Calculated properties

compound  symmetry  method  remark  result
orthorhombic tantalum niobium antimonide (TaNb2Sb3)  Imm2, orthorhombic  r²SCAN  -  a 3.724 Å; cell length b 3.725 Å; lattice constant c 36.71 Å; crystal density 9.549 g/cm3; average distance from each atom to its closest neighbor 2.793 Å; minimum first-shell distance around Sb 2.786 Å
rhombohedral sodium aluminum bismuth oxide (NaAl2BiO6)  R3, rhombohedral  TM  doubtful  harmonic average of the effective mass of holes over crystal directions 2.768 m₀
tetragonal Mg-Sc-In compound MgSc2In  P4/mmm, tetragonal  PET-OMat-S (machine-learned potential)  without LO-TO splitting  maximum zone-center phonon frequency (no LO-TO splitting) 257 cm-1
tetragonal Ti-Rh-Pd compound Ti4RhPd  P4/mmm, tetragonal  SCAN  -  computed band gap 0.00 eV